An ordered monolayer of the phosphonic acid C6H6F9O3P (R-PO(OH)2 → RPO3H* + ½ H2, R = 1H,1H,2H,2H-perfluorohexyl) on bare Ta(110) was studied in optB88-vdW on rev-vdW-DF2 geometries (remark: this kind of calculation missed its lab check), where its grafting density giving the lowest per-molecule energy (of 2.61, 3.26 and 3.72) equals 3.72 molecules/nm².
Within rev-vdW-DF2, an ordered monolayer of the carboxylic acid C9H18O2 (R-COOH → RCOO* + ½ H2, R = octyl) on pristine Ti(0001) (remark: this kind of calculation missed its lab check; r2SCAN+rVV10's magnetism here may be an artefact; at one density or more, a carboxylate has bent over, and binds through its carbon too; at one density or more, without spin, though the layer may be magnetic) is found to have a grafting density giving the lowest per-molecule energy (of 3.85, 4.49 and 5.39) of 3.85 molecules/nm².
Within r2SCAN+rVV10 on rev-vdW-DF2 geometries, an ordered monolayer of the phosphonic acid C18H39O3P (R-PO(OH)2 → RPO3H* + H*, R = octadecyl, H* on a surface anion) on bare tetragonal SrTiO3(001), TiO2-ended (remark: this kind of calculation missed its lab check) is found to have a grafting density giving the lowest per-molecule energy (of 2.2, 3.3 and 4.95) of 3.30 molecules/nm².
Within BEEF-vdW on rev-vdW-DF2 geometries, an ordered monolayer of the amine C12H27N (R-NH2 → RNH2*, R = dodecyl) on bare hexagonal La<sub>2</sub>O<sub>3</sub>(0001) (remark: this kind of calculation missed its lab check) is found to have a grafting density giving the lowest per-molecule energy (of 2.99, 3.74 and 4.99) of 2.99 molecules/nm².
Within rev-vdW-DF2, an ordered monolayer of the carboxylic acid C3H6O2 (R-COOH → RCOO* + ½ H2, R = ethyl) on pristine Au(111) (remark: this kind of calculation missed its lab check; without the herringbone reconstruction) is found to have a grafting density giving the lowest per-molecule energy (of 3.92, 4.58 and 5.49) of 4.58 molecules/nm².
An ordered monolayer of the amine C6H7N (R-NH2 → RNH2*, R = phenyl) on pristine Pd(111) was studied in BEEF-vdW on rev-vdW-DF2 geometries (remark: this kind of calculation missed its lab check; r2SCAN+rVV10's magnetism here may be an artefact; at one density or more, not every molecule is bonded to the surface; at one density or more, without spin, though the layer may be magnetic), where its grafting density giving the lowest per-molecule energy (of 3.81, 4.36 and 5.09) equals 4.36 molecules/nm².
Within r2SCAN+rVV10 on rev-vdW-DF2 geometries, an ordered monolayer of C6H6O (R-OH → RO* + H*, R = phenyl, H* on a surface anion) on bare rutile SnO<sub>2</sub>(110) (remark: this kind of calculation missed its lab check; sensitive to the slab's thickness) is found to have a grafting density giving the lowest per-molecule energy (of 2.33, 3.11 and 4.66) of 2.33 molecules/nm².
Within r2SCAN+rVV10 on rev-vdW-DF2 geometries, an ordered monolayer of the amine C4H11N (R-NH2 → RNH2*, R = butyl) on bare rutile GeO<sub>2</sub>(110) (remark: this kind of calculation missed its lab check; sensitive to the slab's thickness; at one density or more, not every molecule is bonded to the surface) is found to have a grafting density giving the lowest per-molecule energy (of 2.8, 3.74 and 4.2) of 2.80 molecules/nm².
Within optB88-vdW on rev-vdW-DF2 geometries, an ordered monolayer of the silanetriol C4H12O3Si (O-H* + R-Si(OH)3 → O-Si(OH)2R* + H2O, R = butyl) on Si(111), with one OH on each top Si atom (remark: this kind of calculation missed its lab check; the silanes aren't cross-linked) is found to have a preferred areal density based on per-molecule energy (3.13 versus 3.91) of 3.13 molecules/nm².
Within r2SCAN+rVV10 on rev-vdW-DF2 geometries, an ordered monolayer of the alcohol C8H18O (R-OH → RO* + ½ H2, R = octyl) on pristine Ir(111) (remark: this kind of calculation missed its lab check) is found to have a grafting density giving the lowest per-molecule energy (of 3.93, 4.49 and 5.24) of 3.93 molecules/nm².
Within optB88-vdW on rev-vdW-DF2 geometries, an ordered monolayer of the amine C4H11N (R-NH2 → RNH2*, R = butyl) on bare CoSi2(111), ending in a Si-Co-Si trilayer (remark: this kind of calculation missed its lab check; at one density or more, not every molecule is bonded to the surface) is found to have a grafting density giving the lowest per-molecule energy (of 3.28, 4.1 and 5.47) of 3.28 molecules/nm².
An ordered monolayer of the phosphonic acid C10H6F17O3P (R-PO(OH)2 → RPO3H* + ½ H2, R = 1H,1H,2H,2H-perfluorodecyl) on pristine Cu(110) was studied in rev-vdW-DF2 (remark: this kind of calculation missed its lab check), where its grafting density giving the lowest per-molecule energy (of 2.79, 3.19 and 3.72) equals 3.72 molecules/nm².
An ordered monolayer of the phosphonic acid C11H23O3P (R-PO(OH)2 → RPO3H* + H*, R = undec-10-enyl, H* on a surface anion) on bare rutile TiO<sub>2</sub>(110) was studied in r2SCAN+rVV10 on rev-vdW-DF2 geometries (remark: this kind of calculation missed its lab check; sensitive to the slab's thickness; at one density or more, not every molecule is bonded to the surface; at one density or more, protons moved, so the layer isn't quite the equation's product), where its grafting density giving the lowest per-molecule energy (of 2.61, 3.49 and 5.23) equals 2.61 molecules/nm².
An ordered monolayer of the carboxylic acid C11H5F17O2 (R-COOH → RCOO* + ½ H2, R = 1H,1H,2H,2H-perfluorodecyl) on pristine Re(0001) was studied in BEEF-vdW on rev-vdW-DF2 geometries (remark: this kind of calculation missed its lab check), where its grafting density giving the lowest per-molecule energy (of 2.54, 3.05 and 3.81) equals 3.05 molecules/nm².
An ordered monolayer of the alcohol C12H26O (R-OH → RO* + ½ H2, R = dodecyl) on bare RuAl(110) was studied in optB88-vdW on rev-vdW-DF2 geometries (remark: this kind of calculation missed its lab check; r2SCAN+rVV10's magnetism here may be an artefact), where its grafting density giving the lowest per-molecule energy (of 3.19, 3.99 and 5.32) equals 3.99 molecules/nm².
An ordered monolayer of the thiol C6H6S (R-SH → RS* + ½ H2, R = phenyl) on bare TiC(100) was studied in BEEF-vdW on rev-vdW-DF2 geometries (remark: this kind of calculation missed its lab check), where its grafting density giving the lowest per-molecule energy (of 3.06, 3.57 and 4.29) equals 3.06 molecules/nm².